monoclinic HfO2 (P21/c), interstitial Li, net spin 0 μB at charge +1 and 1 μB at charge 0 by HISS + one-dimensional multiphonon theory with HSE06 coupling (remark: one charge is never the lowest (negative U); from an extrapolated curve; near or past the s-wave limit, so it only shows fast capture; such values missed their lab check badly, and real capture can be far faster) => direct multiphonon-emission cross section for conduction-band electron capture at 300 K, q = +1 8.1e-14 cm²